{"compound": "gas-phase ion-pair formation e⁻ + Ti(NMe2)2 → Ti(NMe2)⁻ + NMe2⁺ (rearranged) + e⁻", "method": "B2GP-PLYP-D3(BJ)//ωB97X-D3(BJ)", "remark": "not checked against measurements", "thermochemical threshold at 0 K [eV]": 8.67}